First-principles data

Q: What does RPBE//rev-vdW-DF2 give for adsorbed Ru(PF3)3 on Ru(0001) (remark: the same calculation in rev-vdW-DF2 missed its lab check; some starts fell apart, so it may be short-lived)?
A: The formation energy (against Ru(s), HF(g), PH3(g) and H2(g)) is -4.80 eV.

Q: What does DD-PBE0 give for O-site H (H_O) in an amorphous InGaZnO4 model cooled at 270 K/ps (mean over sites, Fermi level at the conduction band minimum, against ½O2 and ½H2) (remark: a learned potential made the glass; not checked against measurements)?
A: The formation energy (charge +1) is 3.57 eV.

Task: estimate the RPBE//rev-vdW-DF2 result for CF3CO adsorbed on N-precovered Rh(111) with 4.0 N atoms per nm² (A = 1.01 nm²) (remark: the same calculation in rev-vdW-DF2 missed its lab check on clean surfaces).
Answer: formation energy (against H2O(g), CH4(g), HF(g) and H2(g)) 5.39 eV and change in adsorption energy from the clean surface (positive if weaker) 0.29 eV

Q: What does RPBE//rev-vdW-DF2 give for the cyclo-CCCCCH(O)CH adsorption structure on Mo(110) (remark: the same calculation in rev-vdW-DF2 missed its lab check)?
A: The formation energy (against H2O(g), CH4(g) and H2(g)) is 8.75 eV.